Pb₄Nb₂O₉ (space group P6₃/m) was studied in HSE06, where its volumetric mass density equals 7.942 g/cm^3, its mean distance to the closest neighbouring atom equals 2.104 angstrom, its lattice constant a equals 5.917 angstrom, its lattice parameter c equals 15.98 angstrom and its mean first-shell distance ⟨R⟩ for the Pb site equals 2.719 angstrom.
Bi2Te3 (space group R-3c) was studied in r2SCAN, where its volumetric mass density equals 6.914 g/cm^3, its mean distance to the closest neighbouring atom equals 3.140 angstrom, its lattice constant a equals 7.916 angstrom, its lattice parameter c equals 21.26 angstrom and its mean bond length between the Bi site and its 6 nearest neighbours equals 3.147 angstrom. As measured, Bi2Te3 (tetradymite, R-3m) has a density of 7.73 g/cm³.
Within PET-OMat-S (machine-learned potential), Ag₂MgSnS₄ (space group I4̄2m) is found to have a bulk modulus of 51 GPa.
Within r2SCAN, TaNbAl₆ (space group Cmmm) is found to have a DOS within ~0.4 eV of EF of 0.150 states/eV per atom and a relative energy E_rel (reference: P4/mmm ordering) of -0.215 meV per atom.
Sr₂TeSeV₄O₁₆ (space group C2/m) (+0.5% axial strain in the [100] direction) was studied in HSE06, where its calculated E_gap equals 2.44 eV.
Cd2HgZn2Te5 (space group I-4m2) was studied in PET-MAD-S 1.6+D3(BJ) (machine-learned potential), where its C44 equals 22.98 GPa, its Poisson's ratio (Hill) equals 0.330, its polycrystalline longitudinal elastic wave velocity vl equals 3.264 km/s, its polycrystalline transverse sound velocity equals 1.644 km/s and its Debye temperature from elastic constants equals 173.2 K.
ScIrCoGe (space group F4̄3m) (P = 5 GPa) was studied in PBEsol+DMFT, where its largest long-lived d-shell local moment in the paramagnetic state equals 0.783 μ_B, its max. d-shell μ_inst equals 1.517 μ_B and its quasiparticle mass enhancement equals 2.449.
CeHI₂ (space group R3m) was studied in rVV10, where its net magnetic moment μ equals 0.25 μB/atom.
Ti2V3Cu (space group R-3m) was studied in PBEsol, where its C33 equals 311.1 GPa, its C44 equals 78.29 GPa, its Poisson's ratio (Hill) equals 0.304, its polycrystalline longitudinal elastic wave velocity vl equals 6.544 km/s, its polycrystalline transverse sound velocity equals 3.472 km/s and its Debye temperature from elastic constants equals 479.2 K.
LiH₃N₃C₃Se₃Cl (space group R3m) (P = 4 GPa) was studied in HSE06+D3, where its lattice constant a equals 8.670 angstrom, its lattice parameter c equals 9.946 angstrom, its volumetric mass density equals 2.773 g/cm^3, its mean distance to the closest neighbouring atom equals 1.404 angstrom and its dilatation ΔV/V equals -14.87 %.
Within PBEsol, RbZn4P3 (space group R-3m) (remark: without LO-TO splitting) is found to have a highest-frequency Γ mode without LO–TO splitting of 331 cm-1.
AgMnZnAsTe4 (space group I-4) (on the lattice of AgLiMnAsTe4) was studied in PBEsol+DMFT, where its calculated E_gap equals 0.89 eV.
Co₄Au₅ (space group I4/mmm) was studied in PBEsol, where its DOS within ~0.2 eV of EF equals 1.205 states/eV per atom and its maximum local spin moment equals 1.819 μ_B.
RbAg₂PS₄ (space group I4̄2m) was studied in PBEsol, where its frequency of the lowest Γ-point optical mode (negative values denote imaginary frequencies) equals 27.14 cm-1, its average electronic part of the relative permittivity equals 6.259 and its long-wavelength refractive index n∞ averaged over polarisation directions equals 2.502.
Within mBJ, Pb₂P₂O₇ (space group C2/m) is found to have a harmonic mean of the directional hole effective masses of 0.919 m_0 and a median ħω of optical transitions of 10.10 eV.
Cd2BiPS6 (space group Cmc21) was studied in SevenNet-0+D3(BJ) (machine-learned potential), where its formation energy equals -0.47 eV atom⁻¹.
InGa₆N₄Sb₃ (space group Cm) was studied in r2SCAN, where its mean atomic volume equals 18.3 Å³ per atom.
Within PET-OMat-S (machine-learned potential), Sn₈GeC₇ (space group P4̄) is found to have a frequency of the lowest Γ-point optical mode (negative values denote imaginary frequencies) of -92.90 cm-1.
Within MACE-MPA-0 (machine-learned potential), LuLa₃O (space group Pm3̄m) is found to have a Hill shear modulus of 30.42 GPa, a VRH Young's modulus of 77.34 GPa, a C11 of 79.96 GPa, a C12 of 44.45 GPa, a C44 of 43.63 GPa and a maximum zone-centre phonon frequency ω_max of the modelled cell of 281.2 cm-1.
NbMo₅ (space group P3̄m1) was studied in PBEsol, where its mean atomic volume equals 15.6 Å³ per atom.
Within LDA, CrCo₄Ga₃ (space group P4/mmm) (P = 16 GPa) is found to have a net magnetic moment μ of 0.39 μB/atom. In experiments on CoCr0.25Ga0.75 (alloy) at ambient pressure, the saturation moment per atom is 0.35 μB (0 K, quenched, bulk magnetic measurements).
FeSi-type CrSi (uniaxially strained by -4.5% along [110], zero transverse strain) was studied in r2SCAN, where its DOS within ~0.2 eV of EF equals 0.940 states/eV per atom, its energy relative to the unstrained structure equals 33.65 meV per atom and its uniaxial stress σ (positive in tension) equals -21.12 GPa.
Cd₃MgS₂Te₂ (space group Pmm2) ((100)-plane biaxial strain: +1.6%, cell clamped out of plane) was studied in MS2, where its average electron effective mass equals 0.13 m_0.
C12O12Ru4S4 (space group I-43m) (at 1.5 GPa) was studied in GLLB-SC (remark: doubtful), where its harmonic mean of the directional hole effective masses equals 6.996 m_0.
A sheet of WSSe was studied in r2SCAN, where its calculated smallest direct gap equals 1.796 eV.
Within SevenNet-l3i5 (machine-learned potential), MgAu₂CoC (space group P4/mmm) is found to have a bulk modulus of 197 GPa.
Within EAM (force field), Fe₂PdNi₅ (space group Pbam) (under biaxial strain of -1% in the (001) plane) is found to have an energy relative to the unstrained structure of 1.007 meV per atom and a mean in-plane stress σ∥ (positive = tensile) of -1.434 GPa.
Within PBEsol, LaPdAl (space group C2/m) is found to have a mean atomic volume of 22.4 Å³ per atom.
Within PET-OMat-S (machine-learned potential), FeCo₂Al₃ (space group I4/mmm) is found to have a bulk modulus of 175 GPa.
LiCd₂AlSe₄ (space group I4̄) was studied in rSCAN, where its harmonic mean of the directional hole effective masses equals 0.464 m_0.
Within HSE06, Nb₂Co₃Cu (space group R3̄m) is found to have a calculated E_gap of 0.00 eV.
Co2AuCu2In (space group P3m1) (at 16 GPa) was studied in r2SCAN, where its calculated E_gap equals 0.00 eV.